With HSE06 on r2SCAN geometries, we obtain for an O atom (bonded to 2 In and 2 Zn; 3.30 Å from the defect) at interstitial H (charge +1; as a hydroxyl; nearest metals Zn at 2.4 Å, Ga at 2.6 Å, Zn at 2.6 Å, Zn at 2.7 Å and In at 2.8 Å) in a-In–Ga–Zn–O with cation ratio In:Ga:Zn = 5:1:6 (remark: such values missed their lab check; a learned potential made the glass) a C_Q(¹⁷O) of 1.47 MHz.

Calculations on a Si atom (bonded to N and 3 C) of intact adsorbed SiMe3(NMe2) on clean hexagonal La₂O₃(0001) (θ = 0.83 nm⁻²) with HSE06 ΔSCF on r2SCAN+rVV10 geometries (remark: not checked against measurements; a little less sure, as it converged slowly) yield a Si 2p3/2 core-level shift (CLS) referenced to Si with one N and 3 C neighbors in the free SiMe3(NMe2) molecule of -0.26 eV.

With B3LYP-D4/C-PCM, we obtain for the second transition state in the aqueous cleavage of the Si-O bond of SiH3-OH by water (3 further explicit waters, in pure water, associative path; at this point: Si-O breaks and 2 H transfers) a Si-O bond distance (bond to the leaving group) of 1.862 angstrom and an abs(ν_imag) of 240 cm-1.

With HISS, we obtain for a Si vacancy near the interface of SiO2 on 4H-SiC(1-100) (3.8 Å into the 4H-SiC from interface 2, at a site bonded to 4 C) (remark: one site in one model; the same calculation in HSE06 missed its lab check) a position of the -2/-3 charge transition level relative to the valence-band maximum of 4H-SiC of 3.28 eV.

Calculations on the oxidative attack of H₂O₂ on the In–P bond of the In(OH)₂(H₂O)–PH₂ cluster model of InP in water (reactants plus 2 explicit H2O, etchant conc. 1 M, multistep oxidative route) with ωB97M-V/SMD//B3LYP-D4 (remark: this method missed its lab check; includes the metal's uptake of water; the metal may hold too few waters) yield a ΔG(separated reactants → reactant complex) at 25 °C of -11.5 kJ mol⁻¹, a Gibbs energy of I1 relative to the free reactants, with the bond whole and no new non-water group on the metal once the oxidant has split, at 25 °C of -316.1 kJ mol⁻¹, a Gibbs energy of the second intermediate relative to the separated reactants (with the bond whole and a new group other than water on the metal after the oxidant has split, 25 °C) of -324.2 kJ/mol, a ΔG‡ of TS3 (step with 2 H transfers) with respect to the separated reactants at 25 °C of -295.6 kJ mol⁻¹, a Gibbs energy of the third intermediate relative to the separated reactants (with the bond whole and a new group other than water on the metal after the oxidant has split, 25 °C) of -321.4 kJ/mol and a ΔG‡ of TS4 measured from the separated reactants (In–O bond-forming step, 25 °C) of -310.1 kJ mol⁻¹.

Calculations on a surface As atom (bonded to 3 Ga and As; 0.2 Å below the adsorbate-free surface's top heavy atom) beside reacted N2O (split into N2 (with no bond to the surface) and O (on Ga)) on pristine GaAs(110) (θ = 0.74 nm⁻²) with r2SCAN+rVV10 (remark: other products may be lower) yield a shortest As–Ga bond length of 2.48 angstrom, a largest bond length d(As–Ga) of 2.50 angstrom and an As–As bond length of 2.64 angstrom.

Calculations on gaseous Au(NH3) (name: amminegold) with binary-encounter-Bethe (BEB) theory on G0W0 levels//ωB97X-D3(BJ) (remark: not checked against measurements) yield a total EI cross section (50 eV) of 11.4 Å², a total EI cross section (70 eV) of 11.8 Å², a total EI cross section (100 eV) of 11.4 Å², a total EI cross section (200 eV) of 9.08 Å², a total EI cross section (500 eV) of 5.41 Å² and a total EI cross section (1000 eV) of 3.30 Å².

Calculations on Cd_Ta in tantalum nitride (Ta₄N₃) in I4/mmm (B1-derived structure with ordered vacancies, energetically preferred inequivalent site) with RPBE on r2SCAN geometries (remark: not checked against measurements) yield a dissolution energy of Cd with elemental bulk Cd and Ta as reference states of 2.97 eV.

Calculations on substitutional F on the O site in amorphous Ga-Zn-O (Ga:Zn = 2:1) (O site originally coordinated by two Ga at 1.82 and 1.95 Å and one Zn at 1.98 Å) with HSE06 (relaxed in HSE06) (remark: a learned potential made the glass; not checked against measurements; one site in one model; includes a lasting rearrangement of the glass) yield a transition level (+/-) below Ec of -0.12 eV.

With HSE06, we obtain for Ta on Hf's site next to a vacancy of O in HfZrO4 in Pc (polar orthorhombic phase, Hf and Zr in alternate (001) planes, charge 0, spin 1/2, on the O site with 2 Hf and 2 Zr at a mean 2.19 Å, about C1 symmetry, nucleus: Ta with 6 O at 2.03 to 2.18 Å, part of the defect and with the most spin) (remark: transition-metal guests' couplings missed their lab check; much of the isotropic part may be the PAW potential's error; the PAW potential made test molecules' isotropic parts too large; the orbital term is left out, and may be large; the isotropic part lacks core polarization; in a test radical the isotropic part was over 25% off the all-electron value) a smallest-magnitude principal value of the ¹⁸¹Ta hyperfine coupling tensor of -169 MHz, an intermediate-magnitude principal value of the ¹⁸¹Ta hyperfine coupling tensor of -237 MHz and a principal ¹⁸¹Ta hyperfine coupling constant (largest in magnitude) of -381 MHz.

Calculations on the ligand transfer F* + SiHCl(CH3)2 → H* + SiFCl(CH3)2, which hands H to a top Li atom (originally bonded to 5 F) on LiF(100) (1.18 nm² cell) with HSE06-D3(BJ)//r2SCAN+rVV10 (remark: not checked against measurements; a surface atom is also pulled from its site) yield a reaction energy before product desorption, relative to the separated reactants of 2.10 eV.

Calculations on the etch step *Ga + *PH2 + HF(g) → *Ga-F + PH3(g) (HF turning PH2 into PH3; once the site has reacted with 2 HF) on clean GaP(110) (periodic slab with a lateral area of 1.25 nm²) with HSE06-D3(BJ)//r2SCAN+rVV10 (remark: its k-points omit Γ, so the gap may be too wide) yield a calculated HOMO–LUMO gap of the thin slab before the step, including surface states of 2.31 eV, a highest occupied level of the slab relative to the vacuum level before reaction of -6.04 eV, a slab conduction band minimum (CBM) including surface states, relative to vacuum, before reaction of -3.74 eV, a calculated HOMO–LUMO gap of the thin slab after the step (including surface states, any gaseous product removed) of 2.32 eV, a top of the slab's occupied states relative to vacuum at the end of the step, with any evolved gas removed of -6.50 eV and an E_LUMO − E_vac of the slab (after the step, any gaseous product desorbed) of -4.18 eV.

With optB86b-vdW, we obtain for a bilayer of α-In2Se3-type Ga2Te3 (fourfold side down) in AbBcA AbBcA stacking (stacking listed bottom to top, anions in uppercase) (remark: not checked against measurements; rough, as the gap is nearly or fully closed; a layer's own planes slip at some shifts, so it may keep its form only by symmetry; sensitive to the choice of valence shells) a total energy minus that of the AbBcA BcCaB stacking of 123.58 meV per unit cell and a vertical distance between the nearest atomic planes of adjacent layers of 4.117 angstrom.

Calculations on a surface Ta atom (bonded to 5 N, and to N of the adsorbate; 0.7 Å below the adsorbate-free surface's top heavy atom) beside intact adsorbed trisilylamine on clean c-TaN(100) with a distorted structure (θ = 0.65 nm⁻²) with r2SCAN ΔSCF on r2SCAN+rVV10 geometries (remark: its lab check passed, but had no case like this; the thin slab distorts; the surface is metastable, as it has a lower form; the slab is probably too thin, so it may be 0.4 eV off; its calibration, in a metal, may not carry over; at best metastable, as a reacted form is lower; a bond of the surface opens) yield an EB(Ta 4f7/2) (EF = 0, calibrated to one experimental line) of 23.77 eV.

With r2SCAN, we obtain for platinum on the silicon site near the Si₄O₅N₂/silicon(001) interface (in the silicon, 3.4 Å away from interface 1) (remark: one site in one model; shallow levels aren't counted) an equilibrium charge state at EF = E_VBM of Si of 0.00 e and a thermodynamically stable charge state for EF at the Si CBM of -1 e.

Calculations on Ptᵢ in corundum (Al₂O₃) (spin magnetic moments of 0 and 1 μB in charge states +4 and +3, respectively) with HSE06 (remark: the same atoms are lower as another defect; an unsure charge correction; such energies were too low in their lab check) yield a vertical photoluminescence energy for electron capture at charge +4 of 4.13 eV, a vertical photoionisation energy for electron release from charge state +3 of 7.67 eV, a vertical luminescence energy for valence-band hole capture, initial defect charge +3 of 0.44 eV and a vertical photoionization energy for hole emission from charge state +4 of 3.98 eV.

With HISS, we obtain for oxygen-vacancy–nitrogen complex near the interface of an amorphous SiO₂ film on amorphous InGaZnO₄ (5.6 Å deep in a-SiO₂, measured from interface 1) (remark: one site in one model; a metastable level in HSE06; the same calculation in HSE06 missed its lab check) a (+2/+1) charge transition level above the VBM of amorphous InGaZnO₄ of 2.25 eV and a (+1/0) charge transition level above the VBM of amorphous InGaZnO₄ of 1.29 eV.

Calculations on wz-AlN:Ca,Hf with 16.7% Ca and 16.7% Hf as percentages of all cation sites (Al₃₂Ca₈Hf₈N₄₈ SQS (one configuration), (0001) film strained biaxially by +2%, homogeneous +P to -P or reverse switching through the layered hexagonal structure) with r2SCAN+rVV10 (remark: not checked against measurements) yield a switching barrier Eb of 199.0 meV per formula unit, a total energy change on polarization reversal with the dopant configuration frozen of -16.8 meV per formula unit and a Psp (half the switching charge along c) of 100.7 μC/cm2.

Calculations on the TiF₄ adsorbate on a C54-type TiSi₂(111) slab with Si termination and 8.8 preadsorbed CH₃ per nm² (simulation cell of 1.36 nm² in the surface plane) with rev-vdW-DF2 (remark: the surface itself rearranges; may include a further rebuilding of the surface) yield an adsorbate net charge from Bader charge analysis of -0.16 e, a work function change upon adsorption, ΔΦ of 0.44 eV and a highest harmonic wavenumber of the adsorbate of 749 cm-1.

With LC-ωPBE-D3(BJ)/SMD//B3LYP-D4, we obtain for Si-C bond breaking by OH⁻ in the water-solvated Si(CH₃)(OH)₂-CH₃ cluster model of a low-permittivity organosilicate (3 extra explicit H2O, [etchant] = 1 M, associative pathway) (remark: this method missed its lab check; B3LYP-D4 and ωB97M-V disagree, so the saddle may be misplaced) a Gibbs free energy barrier at 25 °C (largest rise from the reactants or any preceding minimum) of 151.5 kJ mol⁻¹ and a common logarithm of the transition-state theory (TST) rate per bond per second in 1 molar etchant at 25 °C of -13.7.

With HSE06 ΔSCF on r2SCAN geometries, we obtain for Ga on Si's site next to O on C's site in 4H-SiC in P63mc (4H polytype, charge +1, on the Si site with 4 C at 1.89 to 1.90 Å and the C site with 4 Si at 1.88 to 1.90 Å, atom: Ga with 3 C at 1.94 Å and 1 O at 2.30 Å, part of the defect) (remark: such values missed their lab check, which had only other elements) a Ga 2p BE shift referenced to the gallium-on-silicon defect with charge -1 of 1.75 eV.

With r2SCAN, we obtain for Ni at the Σ27 (115)[1-10] symmetric tilt grain boundary in fcc Cu (one solute atom per 1.00 nm²) (remark: not checked against measurements) an E_seg^FS (substitutional site in bulk Cu → most stable site on either fracture surface, negative = bound) of 0.00 eV.

With r2SCAN with a full core hole, we obtain for an O atom (neighbours Zn at 1.89 Å (which has 4 O), In at 2.19 Å (6 O), In at 2.21 Å (5 O), In at 2.27 Å (5 O); 3.0 Å from the defect) at an O vacancy (charge 0; the missing O was bonded to 3 In and 1 Zn; nearest metals In at 2.0 Å, In at 2.1 Å, Zn at 2.5 Å, In at 2.7 Å and Zn at 2.9 Å) in amorphous In-Ga-Zn oxide (In:Ga:Zn = 3:1:1) (1 eV broadening, energy scale calibrated to ZnO's measured peak) (remark: not checked against measurements; a learned potential made the glass; it may ionize in a larger cell) a X-ray absorption cross-section σ at O K-edge peak 1 of 2 of 0.90 Mb and an oxygen K-edge photoabsorption cross section at peak 2 of 2 of 0.81 Mb.

Calculations on outdiffusion of oxygen at the ZrSi₂(021) surface with Si termination (axes c < a < b, the most weakly bound atom of an adsorbed layer of 9.8 O atoms/nm² (6 per cell), with the others left on the surface, from its most stable site up to 2.58 Å deep to that on the surface) with rev-vdW-DF2 (remark: not checked against measurements; metastable, as a structure with a displaced host atom lies lower; magnetic, but relaxed without spin) yield an overall activation energy (no ZPE) of 0.32 eV, a ΔZPE‡ of -0.02 eV and a ν0(300 °C) of 7.5e+12 s⁻¹.

Calculations on atomic N adsorbed on α-quartz SiO2(10-10) with 7.6 vicinal silanols per nm² (θ = 0.76 nm⁻²) with RPBE-D3//r2SCAN+rVV10 (remark: the same calculation in r2SCAN+rVV10 missed its lab check; at best metastable, as a reacted form is lower in r2SCAN+rVV10; a bond of the surface opens) yield an E_ads (negative for stable adsorption) of -0.39 eV and an adsorption energy relative to ½ N₂ of 4.67 eV.

Calculations on the MoOCl₄···SiHCl reactant complex on the gas-phase insertion pathway to MoO(SiHCl₂)Cl₃ (in the singlet electronic state) with PBE0-D3(BJ)//ωB97X-D3(BJ) (remark: not checked against measurements) yield a ΔH(298 K) relative to separated reactants of -97.2 kJ mol⁻¹.

With PBEsol on r2SCAN geometries, we obtain for Pt migration by the vacancy mechanism in IrSi in Pnma (on Ir's site, paired with a vacancy of Ir, axes b < a < c) (remark: the same calculation in r2SCAN missed its lab check; an upper bound) an activation energy of diffusion at a fixed vacancy concentration of 3.12 eV.

Calculations on the reaction Hf-O + HBr → Hf-Br + H-O of one molecule with one Hf-O bond in amorphous HfAl2O5 (at one 2.11 Å bond picked for a low transition state, with the attacked Hf bonded to 7 O, and the leaving O to 3 Hf and 1 Al at angles of 93°, 105° and 150° to the bond) with r2SCAN+rVV10 (remark: a learned potential made the glass; other bonds change too; the molecule falls apart with no barrier; the attacked bond doesn't fully break) yield a zero-point contribution to the energy of reaction (referenced to the isolated molecule and pristine glass) of 0.18 eV.

With LAK with a full core hole on r2SCAN geometries, we obtain for an O atom (neighbours Zn at 2.01 Å (which has 5 O), In at 2.11 Å (5 O), In at 2.17 Å (6 O), In at 2.26 Å (6 O)) in a-In–Ga–Zn–O with cation ratio In:Ga:Zn = 3:2:1 (quenched structure 6, no defects, broadening of 1 eV, energy axis shifted so the ZnO peak matches experiment) (remark: not checked against measurements; a learned potential made the glass) a X-ray absorption cross-section σ at O K-edge peak 1 of 4 of 0.67 Mb, an oxygen K-edge photoabsorption cross section at peak 2 of 4 of 0.69 Mb, an O K-edge XANES intensity at the top of peak 3 of 4 (as a cross section) of 0.89 Mb and an O K-edge XAS peak cross-section (peak 4 of 4) of 0.43 Mb.

With harmonic transition-state theory on rev-vdW-DF2, we obtain for the reaction AlH3(N(CH3)3)* → AlH3* + N(CH3)3* on Al/Co-terminated CoAl(110) precovered with 17.6 Co per nm² (simulation cell of 0.91 nm² in the surface plane) (remark: this method missed its lab check on clean surfaces' barriers; the barrier may be far too high, as the path may not begin at the reactant's lowest pose; the path may rise further; only an estimate, as no saddle converged; may be too fast, as any rise to the separated fragments isn't counted; further bonds break past the saddle) a log₁₀ of the surface reaction probability per collision from the gas phase at 300 °C of -7.2.

Calculations on an F atom (in F4S, which has no bond to the surface; bonded to S; one of 2 alike) of reacted SF6 (split into F4S (with no bond to the surface) and 2 × F (on Si)) on Si0.5Ge0.5(100), with OH on each dimer's Si and H on its Ge, on alternate sides of the row (coverage 0.82 per nm²) with r2SCAN on r2SCAN+rVV10 geometries (remark: one random arrangement of the alloy; other products may be lower) yield a Bader atomic charge q(F) in the electronic ground state of -0.67 e.

Calculations on a surface W atom (bonded to 10 W, and to O and 2 N of the adsorbate; 0.1 Å above the adsorbate-free surface's top heavy atom) beside intact adsorbed N2O on bare W(110) (coverage 0.88 per nm²) with r2SCAN ΔSCF on r2SCAN+rVV10 geometries (remark: its lab check passed, but had no case like this; at best metastable, as a reacted form is lower) yield an EB(W 4f7/2) (EF = 0, calibrated to one experimental line) of 31.70 eV, a W 4f7/2 core-level shift with respect to the substrate line of 0.31 eV, an initial-state contribution to the W 4f7/2 core-level shift relative to the substrate peak of 0.43 eV and a final-state component of the W 4f7/2 CLS (referenced to the substrate line) of -0.12 eV.